DFT results

crystal & system & functional & remark & Gibbs energy of the second transition state relative to the separated reactants (H transfer, 25 °C) [kJ/mol] \\
\hline
Si-N bond scission by aqueous H$_3$PO$_4$ in SiF$_3$-NH$_2$ (a model cluster for Si3N4) & 3 additional explicit H₂O, etchant at 1 mol L⁻¹, associative reaction path & ωB97M-V/SMD//B3LYP-D4 & this method missed its lab check; in ωB97M-V/SMD it lies below a neighboring minimum, so is no barrier from that side & 16.8 \\